| Compound | Space group | Functional | Volume [Å³ per atom] |
|---|---|---|---|
| Pd3CuZn | Cmcm, orthorhombic | DFT-PBEsol | 14 |